Within r2SCAN+rVV10 shifted to the HSE06 gap, NbRb2I5Cl (I4mm, no. 107) is found to have an ordinary index no at 589 nm (E ⊥ c) of 2.37 and a refractive index along the c axis at 589 nm of 2.87.